Computed values

| formula | space group | case | functional | remark | theoretical bandgap energy [eV] |
|---|---|---|---|---|---|
| La-Pt-Ga compound LaPtGa3 | I4mm | fixed LaNiGa3 cell | r²SCAN | - | 0.0 |
| C3H6N2S | P2_1/c | P = 2 GPa | HSE06+D3(BJ) | doubtful: the cell isn't fully relaxed | 4.7 |
| Ru-Co-Ni-Al compound RuCoNiAl3 | P-3m1 | P-3m1 ordered phase, 100% dissimilar pairs | GGA-PBEsol | - | 0.0 |
| MgPb4SSe4 | I4/m | at 6 GPa | BEEF-vdW | - | 0.9 |
| Hf3ZrO2Te2 | P3m1 | fixed Hf3ZrC2Te2 cell | rSCAN | - | 0.0 |
| Ta2SnO6 | C2/c | +2% uniaxial strain along [010], other dimensions held | DD-r2SCANH | - | 3.7 |
| Ge3Si3C2 | Pm | +1.5% biaxial strain in the (001) plane, other dimensions held | HSE | - | 0.0 |
| La4RhCu3 | Pmm2 | - | HSE | - | 0.0 |
| L12 Pt3Sn | Pm-3m | - | HSE12s | - | 0.0 |
| TiBr2Cl | Amm2 | - | HSE06+D3 | - | 1.7 |
| C38H52N2O2 | P-1 | - | HISS | - | 3.0 |
| barium magnesium copper phosphide BaMgCu2P2 | P-3m1 | - | GGA-PBEsol | - | 0.0 |